Simulation summary

When a neutral Na vacancy in Na2Pd3O4 in Immm (36-atom cell, from the pure elements) is calculated with WC (remark: doubtful: it includes the strain energy of another functional's geometry), the formation energy E$_{f}$ is 2.26 eV.
When the (11-20) surface of MgS2 in R-3m (5.9 Å film) is calculated with HSE06@PBE, the electron affinity (EA) is 3.37 eV.
We ran MACE-MPA-0 (machine-learned potential) on RuRh$_{2}$Co in R$\bar{3}$m and found that its K$_{0}$ is 271 GPa.
We ran PBEsol on a Te substitutional on B in Ta$_{3}$B$_{2}$ in P4/mbm (substitution level 1/12) and found that its N(E) within ~0.4 eV of E$_{F}$ is 0.267 states/eV per atom.
When a Fe substitutional on Ga in beta-gallium monosulfide (substitution level 1/16) is calculated with r2SCAN+rVV10, the substitutional energy is 1.73 eV.
We ran PBEsol on NbPdCu$_{4}$ in F$\bar{4}$3m and found that its N(E) within ~0.4 eV of E$_{F}$ is 0.531 states/eV per atom.
We ran r²SCAN on a neutral missing Se atom in Cd$_{4}$MnSe$_{4}$Te in I$\bar{4}$ (30-site supercell, all Δμ = 0 relative to the elemental phases) and found that its formation energy E$_{f}$ is 3.16 eV.
We ran HSE06 on Ni$_{5}$Al in P$\bar{6}$2m and found that its theoretical energy gap is 0.00 eV.